DFT results

Crystal & Symmetry & Theory & DOS within ~0.2 eV of E_F [states/eV per atom] \\
\hline
ScCu4In & F-43m, cubic & MS2 & 0.104 \\